vdW-DF3-opt2 run on KTlCdSnTe4 in I222, (010) surface, 16.8 Å film finished: computed smallest direct gap = 1.226 eV
r²SCAN run on Mn2Co5 in C2/m (remark: doubtful) finished: volume = 11.7 Å³/atom
PBEsol run on orthorhombic PtSi in Pnma, Cd substituting for Si, 1 in 16 finished: substitution energy = 0.53 eV
r²SCAN run on diyttrium carbide (Y2C), (10-11)-oriented film, ≈9-Å-thick layer finished: work function = 2.85 eV
PBEsol run on TiNbMnRu, (110)-oriented film, thickness ~9 Å, Co replacing the outermost Mn atoms (remark: doubtful) finished: density of states within about 0.2 eV of the Fermi level = 0.743 states/eV per atom
BEEF-vdW run on Cd4SnGeO8 in C2/m, neutral H interstitial, 28-atom cell, from the pure elements (remark: doubtful: it includes the strain energy of another functional's geometry) finished: defect formation energy = 0.52 eV
r²SCAN run on Zn2SbNi3O8 in R-3m, Au substitutional on Zn (AuZn), 1 in every 4 substituted (remark: not the ground state) finished: substitution energy = 4.84 eV
rVV10 run on TaMoSe4 in Pmma, 2D form, 2L finished: work function = 5.56 eV
HSE06 run on TaNbCo3Al3 in P4mm, neutral Al vacancy (VAl) (12-fold site), 32 atoms per supercell finished: density of states within about 0.4 eV of the Fermi level = 0.417 states/eV per atom, spin polarisation near the Fermi level = -2.86 %, net spin moment of the cell = 18.76 μB, largest spin moment on one atom = 1.960 μB
HSE06+D3(BJ) run on InGa3Te2Se2 in P3m1, neutral In antisite on the Se site (InSe) (site 3 of 4), 48 atoms per supercell (remark: doubtful: a hybrid seldom loses a moment, so this one has probably kept a false state from its start) finished: computed widest gap near the Fermi level = 0.736 eV, computed gap between filled and empty levels = 0.000 eV, net spin moment of the cell = 0.000 μB, largest spin moment on one atom = 0.000 μB
PBEsol run on BSe, Ga substituting for B in a sheet, 1 in 32 finished: electron affinity = 2.93 eV
PET-MAD-S 1.6 (machine-learned potential) run on Hf2AsP in P6_3/mmc finished: shear modulus (Hill average) = 81.34 GPa, Young's modulus (Hill average) = 204.3 GPa, elastic constant C11 = 214.2 GPa, elastic constant C12 = 86.71 GPa, elastic constant C13 = 107.9 GPa, elastic constant C33 = 223.8 GPa